Simulation summary

We ran phonons at Γ and the response to a field (r2SCAN+rVV10) on MgGa$_2$SnAs$_4$ (I$\bar{4}$2m) and found that its static permittivity entered in the AMSET transport calculation is 13.3 and its effective PO phonon energy ħω_PO is 33 meV.
When ordered SnAs$_{1.5}$P$_{0.5}$ (Imm2) (temperature: 900, bands: hse06, carriers: holes, doping: 19) is calculated with phonons at Γ and the response to a field (r2SCAN+rVV10), the static permittivity entered in the AMSET transport calculation is 16.4 and the effective PO phonon energy ħω_PO is 23 meV.
When W2NbCuTe6 (Cmc21) (temperature: 600, bands: hse06, carriers: holes, doping: 19) is calculated with phonons at Γ and the response to a field (r2SCAN), the static permittivity entered in the AMSET transport calculation is 16.9 and the effective PO phonon energy ħω_PO is 18 meV.
When half-Heusler TaCoSn (temperature: 900, bands: hse06, carriers: holes, doping: 19) is calculated with phonons at Γ and the response to a field (r2SCAN), the static permittivity entered in the AMSET transport calculation is 29.5 and the effective PO phonon energy ħω_PO is 38 meV.